DFT results

dissociative ionization of gaseous ZrH₂Cl₂ into ZrHCl₂ + H⁺ + 2 e⁻ by electron impact / CCSD(T)//ωB97X-D3(BJ) (remark: not checked against measurements) / thermochemical reaction threshold ΔE(0 K): 16.60 eV